Q: What does RPBE ΔSCF on r2SCAN+rVV10 geometries give for a Ga atom (in C2H5Ga; bonded to C, and to 2 Ni of the surface) of reacted GaEt3 (split into C2H5Ga (on Ni) and 2 × C2H5 (on Si)) on NiSi(010) (clean surface, Pnma indexing, b = shortest axis) (areal coverage of 0.89 per square nanometer) (remark: not checked against measurements; the thin slab distorts; the surface is metastable, as it has a lower form; other products may be lower)?
A: The core-level Ga 2p3/2 binding-energy shift (relative to Ga bonded to 3 C in gaseous GaEt3, after adding the adsorbate-free surface's work function) is -1.45 eV.

Q: What does r2SCAN ΔSCF on r2SCAN+rVV10 geometries give for a C atom (bonded to 3 H and S) of intact adsorbed MeSH on NiAl(110) (clean surface) (areal coverage of 1.08 per square nanometer) (remark: not checked against measurements)?
A: The core-level C 1s binding-energy shift (relative to C bonded to 3 H and S in gaseous MeSH, after adding the adsorbate-free surface's work function) is -1.51 eV, the initial-state part of the C 1s shift (relative to C bonded to 3 H and S in gaseous MeSH, after adding the adsorbate-free surface's work function) is 1.19 eV and the final-state (screening) part of the C 1s shift (relative to C bonded to 3 H and S in gaseous MeSH, after adding the adsorbate-free surface's work function) is -2.70 eV.

Task: estimate the DD-PBE0 result for N on O's site in amorphous Ga-Zn oxide (Ga:Zn = 2:1) (at an O site originally bonded to Ga at 1.94 Å, Zn at 1.97 Å, Zn at 1.98 Å, Ga at 2.13 Å) (remark: a learned potential made the glass; not checked against measurements, and a related check on crystals missed; a single hole may be bound too weakly; one site in one model).
Answer: effective correlation energy U -0.30 eV

Q: What does optB88-vdW//rev-vdW-DF2 give for the reaction Ti(N(CH3)2)* → Ti(CH3NCH2)* + H* on Si-terminated C54-TiSi2(111) (remark: the same calculation in rev-vdW-DF2 missed its lab check; the barrier may be too low, as DFT didn't follow the whole path)?
A: The activation barrier from the adsorbed reactant is 1.12 eV.

Q: What does RPBE//rev-vdW-DF2 give for the loss of one H atom from adsorbed CH₂C(O)CHC(C)O to the Mo(321) surface, leaving CH₂C(O)CC(C)O* and H*?
A: The activation barrier from the adsorbed reactant is 1.29 eV.

Task: estimate the r2SCAN ΔSCF on r2SCAN+rVV10 geometries result for a C atom (in C3H5O2; bonded to 2 O and C) of reacted EtCOOH (split into C3H5O2 (on Hf) and H (on O)) on hydroxylated monoclinic HfO2(-111), with 2.3 terminal OH and 2.3 bridging OH per nm² (coverage 0.76 per nm²) (remark: not checked against measurements; other products may be lower).
Answer: initial-state part of the C 1s shift (relative to C bonded to 2 O and C in gaseous EtCOOH) 0.67 eV

Task: estimate the PBEsol result for the Mo impurity on the (111) surface of cubic copper (Fm3̄m) (Mo adatom attached to the close-packed B-type step (triangular microfacet) of unreconstructed vicinal (332), terrace width 11.7 Å, one Mo per 7.6 Å of step).
Answer: magnetic moment of Mo 2.7 μB

Q: What does ωB97X-D3(BJ) give for gaseous GaMe(OEt)⁺ (singlet, cation of: ethoxo(methyl)gallium)?
A: The zero-point energy is 2.912 eV.

Q: What does HSE06 on r2SCAN geometries give for an O atom (bonded to 1 Ga and 2 Zn; 2.63 Å from the defect) at interstitial H (charge -1; as H on metal; nearest metals In at 1.9 Å, In at 2.0 Å, Zn at 2.2 Å, Ga at 3.2 Å and Zn at 3.3 Å) in a-InGaZnO₄ (low density, 5.53 g/cc) (remark: such values missed their lab check; a learned potential made the glass; usually not the lowest form at this charge)?
A: The quadrupole coupling C_Q of ¹⁷O is 4.86 MHz.

Q: What does rev-vdW-DF2//r2SCAN+rVV10 give for pyrrole adsorbed on clean (100)-oriented TiN surface (surface cell area 1.16 nm²) (remark: not checked against measurements)?
A: The molecular adsorption energy (negative if bound) is -0.67 eV.

Q: What does rev-vdW-DF2//r2SCAN+rVV10 give for the reaction Co(TMEDA)* + 2 Cl* → Co vacancy + CoCl2(TMEDA)(g) (TMEDA = tetramethylethylenediamine) at a top Co atom (originally bonded to 5 Cl) on CoCl₂(101̄4) slab (1.49 nm² supercell) (remark: not checked against measurements)?
A: The desorption energy of the etch product is 1.45 eV.

Q: What does r2SCAN ΔSCF give for a Zn atom (neighbours O at 1.91, 1.99 and 2.00 Å; H at 1.62 Å; nearest metal In at 3.01 Å; 1.62 Å from the defect) at an O vacancy holding one H (charge -1; as H on metal; the missing O was bonded to 2 In and 1 Zn; nearest metals Ga at 1.1 Å, Zn at 1.8 Å, Zn at 2.0 Å, In at 3.3 Å and Zn at 3.4 Å) in amorphous In-Ga-Zn-O (In:Ga:Zn = 3:1:1) (remark: not checked against measurements; a learned potential made the glass; it may ionize in a larger cell; metals trap two of the electrons, and in HSE06 such forms are almost never as stable as charge +1; without the cell's charged background, about 0.2 eV higher per unit of positive charge)?
A: The core-level Zn 2p binding-energy shift (relative to its element's mean in the defect-free film) is -0.02 eV.

Task: estimate the rev-vdW-DF2 result for PF₃* on P-precovered Rh(111), 5.1 P nm⁻² (supercell area of 1.57 nm²) (remark: this method missed its lab check on clean surfaces; the surface itself rearranges).
Answer: adsorption energy (negative if bound) -1.45 eV

Q: What does a collision-limit estimate on ωB97M(2)//PBE0-D3(BJ) give for the gas-phase reaction [InH2(OiPr)]2 → 2 InH2(OiPr) (remark: not checked against measurements)?
A: The log10 of an upper bound on the high-pressure rate constant in s⁻¹ (200 °C) is -3.3, the log10 of an upper bound on the high-pressure rate constant in s⁻¹ (300 °C) is 0.9 and the log10 of an upper bound on the high-pressure rate constant in s⁻¹ (400 °C) is 3.8.

Task: estimate the PBE0-D3(BJ)//ωB97X-D3(BJ) result for an intermediate of the gas-phase oxidative addition Ru(dmbd)(CO)2 + H2 → RuH2(dmbd)(CO)2 (singlet, with both the old and the new bonds; dmbd: 2,3-dimethylbutadiene) (remark: not checked against measurements).
Answer: enthalpy at 298 K relative to the separated reactants -75.4 kJ/mol

Task: estimate the ωB97M-V//ωB97X-D3(BJ) result for IrO₂H₂⁺ → O⁺ + Ir(O)H₂ in the gas phase (remark: not checked against measurements; unsure, as CCSD(T) disagrees).
Answer: dissociation energy at 0 K 8.94 eV

Task: estimate the r2SCAN+rVV10 result for BuOH adsorbed on bare RuO2(110) (intact molecule, surface coverage 0.85 nm^-2) (remark: the slab's magnetism is unchecked; the slab's magnetism is probably much exaggerated).
Answer: net Bader charge on the adsorbate 0.18 e, work function change on adsorption -0.96 eV and magnitude of the adsorbate's Hirshfeld spin moment 0.01 μB

Task: estimate the r2SCAN with semicore states result for an O atom (bonded to 1 In and 3 Zn at 1.93 to 2.12 Å) in amorphous In-Ga-Zn-O (In:Ga:Zn = 1:3:6) (defect-free, melt-quenched sample 3) (remark: such values missed their lab check; a learned potential made the glass).
Answer: quadrupole coupling C_Q of ¹⁷O 1.78 MHz

Task: estimate the r2SCAN+rVV10 result for a free-standing θ-Al₂O₃(001) slab (C2/m) with 6 cation layers (indexed with a = 11.8 Å, b = 2.9 Å, c = 5.6 Å, (2×1) slab, each surface with 2 adsorbed H₂O per 34 Å²) (remark: not checked against measurements).
Answer: mean cation Bader charge in cation layer 1 (counted from the surface, mean of both faces) 2.50 e, mean cation Bader charge in cation layer 2 (counted from the surface, mean of both faces) 2.50 e and mean cation Bader charge in cation layer 3 (counted from the surface, mean of both faces) 2.50 e

Task: estimate the r2SCAN + dilute-defect thermodynamics result for interstitial La in Al2La (Fd-3m) (in an open site, not as a dumbbell, lowest such form found) (remark: not checked against measurements).
Answer: effective (Arrhenius) formation energy at 300 °C (stoichiometric crystal) 6.01 eV, effective (Arrhenius) formation energy at 300 °C (0.2 at.% excess Al) 7.16 eV and effective (Arrhenius) formation energy at 300 °C (0.2 at.% excess La) 4.61 eV

Task: estimate the PBEsol result for rutile TiO2 with 2 Ga for Ti and 2 Ta for Ti in 8 formula units (lowest arrangement found, stress-free, space group Cm, the ideal rutile cell's axes a ≤ b, single domain at 0 K and fixed strain) (remark: the same calculation in r2SCAN+rVV10 missed its lab check; functionals disagree on whether it's polar; seems to include a switch that may be irreversible; the cell is polar, so this may be a frozen ferroelectric's response; undoped rutile TiO2 comes out much too soft).
Answer: permittivity between fields of ±1 MV/cm (along b) 142, polarization induced by 1 MV/cm (along b, in the stiffer sense) 10.64 μC/cm², energy density stored at 1 MV/cm (along b, in the stiffer sense) 4.41 J/cm³, polarization induced by 1 MV/cm (along b, in the softer sense) 14.28 μC/cm² and energy density stored at 1 MV/cm (along b, in the softer sense) 4.55 J/cm³

Task: estimate the r2SCAN+rVV10 result for the reaction Ta(NMe2)5 → Ta(NMe2)4* + NMe2* (Ta(NMe2)5 = pentakis(dimethylamido)tantalum) at a full inhibitor layer of (dimethylamino)trimethylsilane (bound by SiMe3(NMe2) → SiC5H14N* + ½ H2; 2.0 per nm²), less one molecule per cell, on pristine W(110) (surface cell area 1.48 nm²) (remark: not checked against measurements; its electronic state is in doubt; the top may be a constrained point on the way into the layer).
Answer: activation barrier (from the adsorbed state) 1.06 eV

Task: estimate the PBEsol result for interstitial O at the coincidence interface of Si-terminated CoSi2(111) with N-terminated WC-type TaN(0001) (one solute atom per 0.86 nm², matched at 7:12 surface cells, rotated by 10.9°, TaN strained by -2.2% and -2.2%) (remark: not checked against measurements; an idealized interface, with no sites tried inside the TaN; a lower structure may exist; the clean interface may be only metastable).
Answer: segregation energy from an interstitial site in bulk CoSi2 (negative if bound) (most stable site) -1.27 eV

Task: estimate the PBEsol with a finer k-mesh on r2SCAN+rVV10 geometries result for a shorted capacitor of polar (Pca21) Hf0.5Zr0.5O2 (001) between Ta-ended TaN(111) electrodes (6 cation planes thick, ordered alloy, rock-salt TaN strained to fit the film, abrupt single-domain model, polarization counted from cubic fluorite) (remark: the same calculation in HSE06 missed its lab check; the film is so thin that its interfaces distort its middle; an electrode reconstructed).
Answer: electron barrier (interface that the polarization points away from) 0.87 eV, electron barrier (interface that the polarization points toward) 1.40 eV, hole barrier (interface that the polarization points away from) 3.23 eV and hole barrier (interface that the polarization points toward) 2.70 eV

Task: estimate the ωB97M-V//ωB97X-D3(BJ) result for gaseous Hf(NMe2)2(OH) (name: bis(dimethylamido)(hydroxo)hafnium).
Answer: Hf 5d share of the orbital emptied by vertical ionization 58 %, Hf 6s share of the orbital emptied by vertical ionization 37 % and root-mean-square radius of the orbital emptied by vertical ionization 1.8 Å

Task: estimate the PBEsol ΔSCF on r2SCAN+rVV10 geometries result for an O atom (bonded to C and Si) of gaseous ethoxytrimethylsilane (SiMe3(OEt)) (isolated gas-phase molecule).
Answer: core-level O 1s binding energy (from the vacuum level, calibrated to one measured line) 537.43 eV and core-level O 1s binding-energy shift (relative to O bonded to 2 H in gaseous H2O) -2.47 eV

Q: What does HSE06 give for an interface-adjacent H interstitial in the Al₂O₃/GaN(0001) heterostructure (Al₂O₃ on N-face GaN(0001̄), interface 2, 0.8 Å deep in the GaN, 1 N neighbours for q = +1, 3 Al for q = -1) (remark: one site in one model; shallow levels aren't counted; its depth differs with its charge)?
A: The stable charge with the Fermi level at the VBM of GaN is 1 e and the stable charge with the Fermi level at the CBM of GaN is -1 e.

Task: estimate the r2SCAN+rVV10 result for an unsupported (001) nanosheet comprising 2 cationic layers of orthorhombic Pca21-ZrO₂ (27 Å² surface cell, each face with 2 O replaced at 2 F per O, polar along [001], faces identified by polarization as cut) (remark: not checked against measurements).
Answer: energy of the crystal that it was cut from relative to the bulk monoclinic (P21/c) phase 34.8 meV per cation

Task: estimate the HSE06 result for Hf on Si's site next to interstitial H in alpha-quartz SiO2 (P3221) (charge 0, spin 1/2, about C1 symmetry, nucleus: H with 6 O at 2.30 to 2.53 Å and 1 Hf at 2.34 Å, part of the defect and with the most spin) (remark: this charge is never the stable one).
Answer: principal ¹H hyperfine value (smallest in size) 1391 MHz, principal ¹H hyperfine value (middle in size) 1393 MHz and principal ¹H hyperfine value (largest in size) 1407 MHz

Task: estimate the r2SCAN result for an O atom (bonded to 2 In and 1 Ga; 3.12 Å from the defect) at interstitial H (charge -1; as H on metal; nearest metals Ga at 1.6 Å, In at 2.2 Å, Zn at 2.5 Å, In at 3.4 Å and Ga at 3.5 Å) in amorphous In-Ga-Zn-O (In:Ga:Zn = 1:1:4) (remark: such values missed their lab check; a learned potential made the glass; usually not the lowest form at this charge; includes a lasting rearrangement of the glass).
Answer: quadrupole coupling C_Q of ¹⁷O 4.24 MHz and field-gradient asymmetry η 0.65

Task: estimate the r2SCAN result for a substitutional B impurity adjacent to interstitial F in elemental silicon (charge 0, C1 but nearly Cs symmetry, atom: the defect's F, with 2 Si as neighbours).
Answer: single-atom (Einstein) wavenumber (stiffest axis, with all other atoms held) 546 cm-1, single-atom (Einstein) wavenumber (middle axis, with all other atoms held) 117 cm-1 and single-atom (Einstein) wavenumber (softest axis, with all other atoms held) 114 cm-1

Q: What does r2SCAN+rVV10 give for wurtzite-type AlN with calcium substituted on 4.17% and silicon on 4.17% of the cation sites (0 GPa, one Al₄₄Ca₂Si₂N₄₈ quasirandom supercell, spatially uniform +P to −P switching through P6_3/mmc) (remark: not checked against measurements)?
A: The switching barrier is 248.2 meV per formula unit, the energy of the reversed state relative to the start, with the dopants left in place is 2.6 meV per formula unit and the spontaneous polarization (half the charge switched along c) is 133.6 μC/cm².